Calculated properties

| formula | space group | system | method | remark | calculated HOMO-LUMO gap [eV] |
|---|---|---|---|---|---|
| NaMnSb | P4/nmm, no. 129 | nickel substitutional on manganese (Ni(Mn)), 1 in 8 | GGA-PBEsol | doubtful: the moment doesn't fit the electron count, so bands are partly filled on this k-mesh | 0.000 |
| RuGa3 | P4_2/mnm, no. 136 | lead substitutional on gallium (Pb(Ga)) (3-fold site), 8.33% Pb | GGA-PBE | - | 0.000 |
| ordered Ge1.5Si1.5N4 | P-6, no. 174 | aluminum substitutional on germanium (Al(Ge)), 16.7% Al | PBEsol0 | - | 0.000 |
| GeSb2STe3 | R3m | Ga substituting for Ge, 1 in 4 | r²SCAN+rVV10 | - | 0.000 |